{"formula": "tetragonal Rb4KPu3O12", "sg": "I4/m", "xc": "r2SCAN+U", "magnetisation μ0M [T]": 0.17}
{"formula": "trigonal KCaVCl6", "sg": "P-31c", "xc": "r2SCAN+U+rVV10 shifted to the HSE06 gap", "zero-frequency electronic refractive index": 1.69, "high-frequency dielectric constant ε∞": 2.84, "refractive index at a wavelength of 589 nm": 1.72, "birefringence Δn at long wavelengths": 0.020, "Δn(589 nm)": 0.022, "Vd": 29}